Simulation summary

* C12H15Cl3 [P-1, No. 2]: r2SCAN+rVV10 splitting of the top two valence bands 0.26 eV
* SrAg2ZrF8 [Pmmm, No. 47]: HSE06 calculated direct band gap 4.53 eV, calculated Eg (with SOC) 4.41 eV
* C20H36Cl2CuN12O8 [P-1, No. 2]: HSE06 calculated band-gap energy 3.59 eV
* Ba3Zn8Ga3 [C2/m, No. 12]: r2SCAN density of states at the Fermi level 0.39 per eV per atom
* Na2Rh2US6 [C2/m]: r2SCAN ΔE_hull 28 meV atom⁻¹, cohesive energy (E_coh) 4.49 eV/atom, ρ_calc 5.02 g/cc, formation energy with SOC -1.195 eV/atom
* EuCu2 [Imma, No. 74]: r2SCAN m(Eu) 6.76 μB
* YAg4Zn2 [I4/mmm, No. 139]: r2SCAN nearest-neighbour spacing d(Zn–Zn) 2.62 Å, nearest-neighbour spacing d(Ag–Ag) 2.73 Å, nearest-neighbour Y–Ag distance 2.98 Å
* HfZrCo2Zn [Imm2, No. 44]: r2SCAN unsigned on-site spin magnetic moment (Co, w/ SOC) 0.88 μB
* ZrAg3In [Cmcm, No. 63]: r2SCAN absorption cross section per particle volume (C_abs/V) for a small sphere immersed in water, 400 to 700 nm 16 μm²/μm³, absorption cross section per particle volume (C_abs/V) for a small sphere immersed in water, 700 to 1350 nm 5.9 μm²/μm³
* CoRhP [P4/nmm, No. 129]: r2SCAN magnetic moment per atom 0.00 μ_B/atom
* Ca2Ga3Ge [Pmm2, No. 25]: r2SCAN calculated band-gap energy 0.00 eV
* Cs4PbCd3Cl12 [Im-3m, No. 229]: r2SCAN+rVV10 shifted to the HSE06 gap energy at which direct absorption first reaches 10 per micrometre 4.29 eV, absorption coefficient at 589 nm from direct transitions 0.00 per μm, ideal solar cell efficiency for a 0.5 μm thick absorber with direct absorption only 0.0 %
* CaTi4Te8 [R-3m]: r2SCAN+rVV10 Ti 3d orbital occupancy per atom 2.8, band center ε_3d − EF of occupied Ti states -2.32 eV, Te 5s orbital occupancy per atom 1.8, band center ε_5s − EF of occupied Te states -11.37 eV, Te 5p orbital occupancy per atom 4.6, band center ε_5p − EF of occupied Te states -2.98 eV
* CaLaAgSe3 [Cmcm]: r2SCAN electronic band gap at the r2SCAN level without SOC 1.82 eV
* Ba5AgAu4 [P4/mmm]: r2SCAN electronic density of states N(EF) with SO coupling 0.77 per eV per atom
* CaMg30NiO32 [P4/mmm, No. 123]: r2SCAN+U bulk modulus divided by modulus of rigidity 1.27, longitudinal sound velocity vL 9.59 km s⁻¹, transverse elastic wave velocity vt 5.94 km s⁻¹, average acoustic velocity 6.55 km s⁻¹, Debye characteristic temperature 923 K, κph,min 2.7 W/(m K)
* RbCuCl2F [I4/mcm]: r2SCAN electron effective mass for density of states calculations 6.1 m_e, conduction band effective density of states Nc at 300 K 3.8e+20 per cm³, energy separation to the next conduction band of the same spin 0.00 eV, hole effective mass mh* 1.2 m_e, valence-band density-of-states effective mass 1.2 m_e, valence-band effective DOS at 300 K 3.4e+19 per cm³
* Cr5Ga [Cmmm, No. 65]: r2SCAN mean Cr Bader volume 12.8 Å3, mean Ga Bader volume 15.4 Å3
* CsTl2AcCl6 [R3, No. 146]: r2SCAN+rVV10 principal component of the electric field gradient at the cesium site 7.26 ×10²¹ V/m², EFG asymmetry parameter η at the Cs site 0.00, unsigned quadrupole coupling constant (QCC) of Cs 0.602 MHz, maximum cesium nuclear quadrupole resonance (NQR) frequency 0.129 MHz, principal component of the electric field gradient at the actinium site 6.85 ×10²¹ V/m², EFG asymmetry parameter η at the Ac site 0.00
* Sr3Zn2Sn3 [Cmcm, No. 63]: r2SCAN reflectivity (450 nm) 59 %, reflectivity (550 nm) 52 %, reflectivity (633 nm) 54 %, reflectivity (650 nm) 54 %
* Na5P3O10 (pentasodium triphosphate) [C2/c, No. 15]: r2SCAN P 3p orbital occupancy per atom 1.1, occupied P 3p band centre relative to the VBM -4.82 eV, O 2p orbital occupancy per atom 5.1, occupied O 2p band centre relative to the VBM -2.42 eV
* Mg11Rh4In9 [Cmmm, No. 65]: r2SCAN Rh 4d orbital occupancy per atom 8.8, band center ε_4d − EF of occupied Rh states -2.21 eV, In 5s orbital occupancy per atom 1.4, band center ε_5s − EF of occupied In states -5.66 eV, In 5p orbital occupancy per atom 2.7, band center ε_5p − EF of occupied In states -3.05 eV
* TlMnSbCl6 [P312, No. 149]: r2SCAN+U+rVV10 average net Bader charge per Tl atom 0.79 e, average net Bader charge per Mn atom 1.46 e, average net Bader charge per Sb atom 1.71 e, average net Bader charge per Cl atom -0.66 e
* Ag6PdF8 [P-31m, No. 162]: r2SCAN average net Bader charge per Ag atom 0.76 e, average net Bader charge per Pd atom 1.22 e, average net Bader charge per F atom -0.72 e